First-principles data

Crystal	Space group	Case	measured	Theory	Remark	Result
TaNbCl8	No. 5	-	-	DFT-LDA	doubtful: it includes the strain energy of another functional's geometry	energy of mixing ΔE_mix (reference states: NbCl4 and TaCl4, both in space group C2/m) -2.305 meV/atom
indium (In)	No. 139	(001)-oriented surface, 13.9 Å thick layer	In (I4/mmm): mean surface energy 0.63 J/m² (generally measured just below the melting point)	r2SCAN meta-GGA	doubtful: it includes the strain energy of another functional's geometry	E_surf 0.42 J/m2